Calculated properties

Crystal, Symmetry, Functional, Atomic volume [Å³/atom]
BaRu₂Cd intermetallic, R3̄m, PET-OMat-S (machine-learned potential), 27
PtAu intermetallic, Pmma, r2SCAN meta-GGA, 16